r2SCAN meta-GGA predicts that BeWO4 [I41/amd] has a theoretical Kane energy at the minimum direct band gap of 0.11 eV.